Task: estimate the MACE-MPA-0 (machine-learned potential) result for Sn₂Ge₃SiN₈ in C2/m (under uniaxial strain of +1.6% in the [100] direction, other dimensions fixed).
Answer: E_strained − E_unstrained 3.102 meV atom⁻¹ and uniaxial stress σ (positive in tension) 5.582 GPa

Task: estimate the DFT-PBEsol result for FeCoB₂ in P2₁/m (+4.5% [001] uniaxial strain) (remark: doubtful).
Answer: E_strained − E_unstrained 10.74 meV atom⁻¹

Q: What does CHGNet 0.3.0 (machine-learned potential) give for a 2D form of HfNbS₄ (+1% equibiaxial in-plane strain)?
A: The E_strained − E_unstrained is 1.582 meV atom⁻¹ and the average in-plane stress σ2D (+ tensile, − compressive) is 0.674 N/m.

Task: estimate the LAK result for zinc blende CdO (+1.5% (001) biaxial strain) (remark: doubtful: the differences between the cells may be largely numerical noise or rounding).
Answer: E_strained − E_unstrained 1.816 meV atom⁻¹

Task: estimate the DFT-PBE result for Na₂ZnSiO₄ in Pc (+1.2% (001) biaxial strain).
Answer: E_strained − E_unstrained 0.869 meV atom⁻¹ and average in-plane stress (tensile positive) 1.038 GPa

Task: estimate the MACE-MPA-0 (machine-learned potential) result for rock-salt VO in Fm-3m (-1.5% biaxial strain in the (110) plane).
Answer: E_strained − E_unstrained 3.629 meV atom⁻¹ and average in-plane stress (tensile positive) -3.619 GPa

Task: estimate the PET-OMat-S (machine-learned potential) result for B2 CsCl (+1.5% (001) biaxial strain).
Answer: E_strained − E_unstrained 1.845 meV atom⁻¹ and average in-plane stress (tensile positive) 0.516 GPa

Q: What does DFT-r2SCAN give for Nb₃AsP₂ in C2 (+1.6% (100) biaxial strain)?
A: The E_strained − E_unstrained is 8.910 meV atom⁻¹ and the average in-plane stress (tensile positive) is 5.350 GPa.

Task: estimate the PET-OMAD-S+D3(BJ) (machine-learned potential) result for Al4P3As in Pm (+1.5% biaxial strain in the (100) plane).
Answer: E_strained − E_unstrained 4.350 meV atom⁻¹ and average in-plane stress (tensile positive) 2.248 GPa

Task: estimate the MACE-MPA-0 (machine-learned potential) result for In₃GaTe₂Se₂ in F222 (+0.75% (010) biaxial strain).
Answer: E_strained − E_unstrained 0.570 meV atom⁻¹ and average in-plane stress (tensile positive) 0.393 GPa

Task: estimate the PET-OMat-S (machine-learned potential) result for CaHoPd₂ in Fm3̄m (-1.5% (001) biaxial strain) (remark: not the ground state).
Answer: E_strained − E_unstrained 3.515 meV atom⁻¹ and average in-plane stress (tensile positive) -1.739 GPa

Q: What does DFT-PBE give for TiMo₅ in P4/mmm (-2% [100] uniaxial strain)?
A: The E_strained − E_unstrained is 6.690 meV atom⁻¹ and the uniaxial stress σ (positive in tension) is -6.760 GPa.

Task: estimate the DFT-PBEsol result for In₆WO₁₂ in R3̄ (+1.5% (0001) biaxial strain).
Answer: E_strained − E_unstrained 3.706 meV atom⁻¹ and average in-plane stress (tensile positive) 3.536 GPa

Task: estimate the r2SCAN+D4 result for trigonal Te (+0.5% [11̄00] uniaxial strain).
Answer: E_strained − E_unstrained 0.020 meV atom⁻¹ and uniaxial stress σ (positive in tension) 0.082 GPa

Q: What does MACE-MPA-0 (machine-learned potential) give for Mg3ZnO4 in Cmmm (-3% biaxial strain in the (001) plane)?
A: The E_strained − E_unstrained is 19.23 meV atom⁻¹ and the average in-plane stress (tensile positive) is -10.89 GPa.

Task: estimate the PET-OMat-S (machine-learned potential) result for cubic BaTiO3 in Pm-3m (+0.75% shear strain between [001] and [110]).
Answer: E_strained − E_unstrained 0.285 meV atom⁻¹ and stress in shear 0.907 GPa

Task: estimate the PET-OMat-S (machine-learned potential) result for cubic HfV₂O₇ in Pa3̄ ((111) in-plane biaxial strain of +2.4%, no out-of-plane cell relaxation).
Answer: E_strained − E_unstrained 11.80 meV atom⁻¹ and average in-plane stress (tensile positive) 4.372 GPa

Q: What does PBEsol+D3(BJ) give for a 2D form of InSe (+2% equibiaxial in-plane strain)?
A: The E_strained − E_unstrained is 5.716 meV atom⁻¹ and the average in-plane stress σ2D (+ tensile, − compressive) is 1.362 N/m.

Q: What does DFT-PBEsol give for a 2D form of HfZrTiSe₆ (+1.5% equibiaxial in-plane strain)?
A: The E_strained − E_unstrained is 3.785 meV atom⁻¹ and the average in-plane stress σ2D (+ tensile, − compressive) is 1.183 N/m.

Task: estimate the DFT-PBE result for MgHfSi₂O₇ in C2 (-2.4% (010) biaxial strain).
Answer: E_strained − E_unstrained 9.950 meV atom⁻¹ and average in-plane stress (tensile positive) -5.663 GPa

Task: estimate the PET-MAD-S 1.6 (machine-learned potential) result for YSc₂In₂N₅ in Imm2 (+1.6% (001) biaxial strain).
Answer: E_strained − E_unstrained 7.720 meV atom⁻¹ and average in-plane stress (tensile positive) 6.040 GPa

Task: estimate the rigid-ion Morse (force field) result for ZrO₂ in Pbcn (under +2.25% shear between [100] and [001]).
Answer: E_strained − E_unstrained 3.046 meV atom⁻¹ and stress in shear 3.404 GPa

Q: What does rigid-ion Morse (force field) give for MgZnO2 in Cm (-0.5% biaxial strain in the (010) plane)?
A: The E_strained − E_unstrained is 0.231 meV atom⁻¹ and the average in-plane stress (tensile positive) is -0.619 GPa.

Q: What does GFN1-xTB (tight binding) give for C in R3̄m (-3% (0001) biaxial strain)?
A: The E_strained − E_unstrained is 78.89 meV atom⁻¹ and the average in-plane stress (tensile positive) is -51.73 GPa.